First-principles data

At the r2SCAN+rVV10 level, nordenskiöldine (CaSnB$_{2}$O$_{6}$) shows a formation energy per atom of -2.7 eV atom⁻¹.